Computed values

crystal	case	theory	remark	average Mo-Mo CN	average coordination number of Mo by N	average coordination number of Mo by Si	average coordination number of N by Mo	average coordination number of N by Si	average coordination number of Si by Mo
amorphous Mo₃₆Si₁₈N₄₆	non-spin-polarized DFT, bonding tolerance of 0.45 Å on the covalent radii sum	r2SCAN meta-GGA	a learned potential made the glass	6.62	3.88	1.39	2.99	1.30	2.78